Calculations on tetragonal BiInCs2BrCl5 (space group I4mm) with HSE06 (remark: doubtful: it includes the strain energy of another functional's geometry) yield a Cs2InBiCl6–Cs2InBiBr6 mixing energy (Fm-3m endmembers as reference) of -3.096 meV atom⁻¹. Calculations on tetragonal BiInCs2Br4Cl2 (space group I4/mmm) with PBE (remark: doubtful: the cell and its end members may not have kept one structure) yield a Cs2InBiCl6–Cs2InBiBr6 mixing energy (Fm-3m endmembers as reference) of 1.374 meV atom⁻¹. With PBE, we obtain for Cs2InBiBr5Cl (space group I4mm) (remark: doubtful: the cell and its end members may not have kept one structure) a Cs2InBiCl6–Cs2InBiBr6 mixing energy (Fm-3m endmembers as reference) of 1.093 meV atom⁻¹.